Simulation summary

Calculations on a Hf atom (bonded to 7 O at 2.00 to 2.30 Å; 3.0 Å from the defect's centre; 1.1 Å into the orthorhombic HfO2 from the interface) at interstitial H (charge +1; 1.4 Å into the amorphous SiO2 from the interface) in a stack of o-HfO2(100)/a-SiO2 heterostructure with r²SCAN ΔSCF on HSE06 geometries (remark: atoms' shifts narrowly missed their lab check; one small model of the interface; the frozen core made Hf's shifts 21% too large in test molecules) yield a core-level Hf 4f binding-energy shift (relative to the same atom without the defect) of 0.61 eV. Calculations on a Hf atom (bonded to 6 O at 2.03 to 2.36 Å; 3.1 Å from the defect's centre; 0.5 Å into the amorphous HfO2 from the interface) at an O vacancy with added N (charge +4; spin moment 1 μB; 0.3 Å into the amorphous In2O3 from the interface) in a stack of HfO2 on In2O3 (both amorphous) with PBEsol ΔSCF on HSE06 geometries (remark: atoms' shifts narrowly missed their lab check; one small model of the interface; the mean of any spin-split line; includes a wider rearrangement of the stack; atoms move off their sites; the frozen core made Hf's shifts 21% too large in test molecules) yield a core-level Hf 4f binding-energy shift (relative to the mean line inside the amorphous HfO2 without the defect) of 0.47 eV. Calculations on the hafnium-hafnium pair (Hf(Si)–Hf(Si)) in beta-Si3N4 (charge 0, atom: Hf with 5 N at 1.98 to 2.87 Å, part of the defect) with r²SCAN ΔSCF (remark: such values missed their lab check, which had only other elements; the frozen core may make Hf's shifts 10 to 20% too large) yield a core-level Hf 4f binding-energy shift (relative to Hf on Si's site at charge 0) of -0.04 eV, an initial-state part of the Hf 4f shift (relative to Hf on Si's site at charge 0) of -0.01 eV and a final-state (screening) part of the Hf 4f shift (relative to Hf on Si's site at charge 0) of -0.03 eV.